Crystal  Space group  Method  Hole mass (harmonic mean over directions) [m_e]
trigonal SSe$_{5}$Sn$_{3}$  P3m1  LDA  0.480